First-principles data

Crystal; Case; Theory; Remark; ¹¹⁵In C_Q [MHz]; Asymmetry parameter of the nuclear quadrupole interaction
non-crystalline InGaZnO4 formed by cooling at 3 kelvin per picosecond; "In atom (with a share of the trapped electrons; neighbours O at 2.13, 2.15, 2.19 and 2.33 Å; nearest metal Ga at 2.73 Å; 4.96 Å from the defect) at an O vacancy holding one H (charge -1; as H on metal; the missing O was bonded to 3 Ga; nearest metals Ga at 1.9 Å, Ga at 2.4 Å, Ga at 2.5 Å, Ga at 2.7 Å and Zn at 3.4 Å)"; LAK on r²SCAN geometries; "such values missed their lab check, which had only other elements; a learned potential made the glass; it may ionize in a larger cell; metals trap two of the electrons, and in HSE06 such forms are almost never as stable as charge +1; the sign means little, as η is near 1"; 143; 0.88